Simulation summary

GdSc15O24 in R-3, #148; a learned potential, at 300 K with vibrations, on a structure that the potential relaxed and DFT didn't; MLIP atomic volume at 300 K with phonon contributions: 12.14 Å³/atom
CaFe2Al8Si2 in Cmcm; r2SCAN; bulk elastic modulus: 116 GPa
BaCaGe in Pnma; r2SCAN; bulk elastic modulus: 32 GPa
RbKHfO2(O2) in P21/c, #14; G0W0 with the Bethe-Salpeter equation (from r²SCAN); computed optical band gap (G0W0-BSE): 3.87 eV; lowest direct excitonic transition energy from G₀W₀ and the Bethe–Salpeter equation: 3.91 eV; computed exciton binding energy included in the optical gap: 3.03 eV
V3AuC2 in P-3m1, #164; r2SCAN; ΔHf: -0.51 eV atom⁻¹
KBa4Sr3Bi3Te3 in P21/m; r²SCAN+rVV10; bulk elastic modulus: 27 GPa
TaNbIr (001) in Cmmm, #65; r2SCAN (remark: on the Nb6Ir5 side of (001), with the saddle 0.02 eV below the gas); energy barrier for dissociating gaseous CH4 on the surface (r²SCAN): 0.00 eV
Hg2Nb9N8 in R3m; r2SCAN; crystallographic density Dx: 9.61 g/cc; decomposition energy (negative if stable): 91 meV per atom; energy of cohesion: 6.16 eV atom⁻¹; total DOS at the Fermi energy: 0.23 per eV per atom
GdAg8Hg15ZnB7Se32 in P-4; r2SCAN; ΔHf: -0.25 eV atom⁻¹
TiGe2O6 in Pbcn; HSE06; computed VBM–CBM gap: 4.23 eV
Sc2Zr4Pb2C5 in P-3m1, #164; r2SCAN; ΔHf: -0.65 eV atom⁻¹
Y5AgZnBi in Fmmm; r2SCAN; volume: 27.2 Å³/atom
AgNi2AlO6 in C2/m; r2SCAN; bulk elastic modulus: 93 GPa
MnFe3Co4 in R-3m; r2SCAN; average vacancy-set energy: 2.18 eV
ThCr2Si2-type BaNi2As2 (001), non-spin-polarized; r2SCAN; specific surface energy: 0.73 J/m²
LaAgSe in Pnma, #62, V_Ag^{0} center, μ_Ag at the Ag-rich limit; r2SCAN; defect formation enthalpy ΔHf: 0.83 eV